First-principles data

## Mg3Au2Zn (P4/mmm), Hg substituting for Au, 1 in 16
optB88-vdW results
remark: doubtful: it includes the strain energy of another functional's geometry
substitution energy E$_{sub}$: 1.03 eV

## BaO (P42/mnm), Sr substituting for Ba, 1 in 16
vdW-DF3-opt1 results
remark: doubtful: it includes the strain energy of another functional's geometry
substitution energy E$_{sub}$: -0.30 eV

## L10 CoPt (P4/mmm), Ca on the Pt site, site fraction 1/16
DFT (PBEsol) results
substitution energy E$_{sub}$: 1.28 eV

## stannite Cu$_{2}$HgSiTe$_{4}$ (I$\bar{4}$2m), Zn on the Hg site, site fraction 1/5
HSE06 hybrid DFT results
substitution energy E$_{sub}$: -0.56 eV

## Ti$_{3}$SnO$_{8}$ (P2), P on the O site (site 2 of 4), site fraction 1/16
DFT (PBEsol) results
substitution energy E$_{sub}$: 6.44 eV

## CrCo$_{3}$ (P4/mmm), Ir on the Co site (next to 8 Co and 4 Cr), site fraction 1/24
MACE-MPA-0 (machine-learned potential) results
substitution energy E$_{sub}$: -0.18 eV

## ZrCo2BSi (I4mm), Al substituting for B, 1 in 5
DFT (PBEsol) results
substitution energy E$_{sub}$: 1.27 eV

## Cs$_{2}$Mo$_{3}$As$_{3}$ (P$\bar{6}$m2), Si on the As site (site 2 of 2), site fraction 1/12
BEEF-vdW results
remark: doubtful: it includes the strain energy of another functional's geometry
substitution energy E$_{sub}$: 1.28 eV